Simulation summary

Task: estimate the PBE0-D4//rev-vdW-DF2 result for solid Cu(C14H28N3OS)2 (C14H28N3OS has SMILES CC(C)N(C(=O)N=C([S-])N(C(C)C)C(C)C)C(C)C) (1 formula unit per primitive cell of the P-1 molecular crystal) (remark: the same calculation in rev-vdW-DF2 missed its lab check on differences between like compounds).
Answer: sublimation enthalpy at 298 K 171.9 kJ/mol

Q: What does PBE0-D4//rev-vdW-DF2 give for solid Ti(C4H12AsClN2)(NMe2)Cl3 (C4H12AsClN2 has SMILES CN(C)[As](Cl)N(C)C) (molecular crystal in the P21/c structure, primitive cell of 4 formula units) (remark: the same calculation in rev-vdW-DF2 missed its lab check on differences between like compounds)?
A: The sublimation enthalpy at 298 K is 112.0 kJ/mol.

Q: What does r2SCAN-D4//rev-vdW-DF2 give for solid Ca(C9H10BN6)2 (C9H10BN6 has SMILES c1cnn([BH-](n2cccn2)n2cccn2)c1) (P21/c molecular solid, 4 f.u. in each primitive cell, hypothetical packing borrowed from the analogous strontium compound) (remark: the same calculation in rev-vdW-DF2 missed its lab check on differences between like compounds)?
A: The sublimation enthalpy at 298 K is 147.6 kJ/mol.

Q: What does rev-vdW-DF2 give for solid Hf(C6H10NO)2(NEt2)2 (C6H10NO has SMILES CN=C(C)C=C(C)[O-]) (molecular crystal, space group C2/c, 2 formula units per primitive cell, hypothetical packing copied from the Zr analogue) (remark: this method missed its lab check on differences between like compounds; this functional's sublimation energies depend on the pseudopotentials)?
A: The sublimation enthalpy at 298 K is 132.0 kJ/mol.